Computed values

When Ag<sub>2</sub>CuF<sub>8</sub>Pb (space group P-1, triclinic) is calculated with r²SCAN, the splitting between the top valence band and the next same-spin band is 0.31 eV.
We ran r2SCAN+U on Br<sub>8</sub>Pu<sub>2</sub>Tl<sub>3</sub> (space group C2/m, monoclinic) and found that its average volume of thallium atoms by Bader partitioning is 33.3 Å^3, its average volume of plutonium atoms by Bader partitioning is 23.8 Å^3 and its average volume of bromine atoms by Bader partitioning is 41.6 Å^3.
When Pd4AuBi (space group C2/m) is calculated with r²SCAN, the unscreened free-electron (Drude) plasma energy is 4.91 eV, the lowest unscreened intraband plasma energy over electric-field directions is 4.15 eV, the plasmonic quality factor −ε<sub>1</sub>/ε<sub>2</sub> at 633 nm is 0.35, the solar absorptance of an opaque sample is 36 %, the daylight transmittance of a 10 nm film is 24 % and the width of the hyperbolic frequency range is 0.00 eV.
We ran r²SCAN on NbSc<sub>2</sub>Zn<sub>6</sub> (space group P6/mmm, hexagonal) and found that its formation energy per atom is -0.3 eV per atom.
We ran r2SCAN+U on F<sub>8</sub>NaPb<sub>2</sub>V (space group P-1, triclinic) and found that its net spin moment is 0.0 μB/atom.
We ran HSE06 on BeKS<sub>3</sub>Ti (space group Cmcm, orthorhombic) and found that its calculated band gap is 1.6 eV.
When Al<sub>3</sub>Mo<sub>2</sub>V<sub>2</sub> (space group R-3m, rhombohedral) is calculated with r²SCAN, the volume per atom is 14 Å³/atom.
We ran r²SCAN on Ge<sub>2</sub>Mg<sub>2</sub>NiRu (space group Ibam, orthorhombic) (remark: metallic, and in good metals electrons carry most of the heat) and found that its K/G is 2.25, its compressional wave velocity is 5.20 km/s, its shear-wave speed c<sub>s</sub> is 2.75 km/s, its average sound velocity is 3.07 km/s, its Debye temperature (Θ<sub>D</sub>) is 360 K and its theoretical minimum κ<sub>L</sub> is 0.92 W m⁻¹ K⁻¹.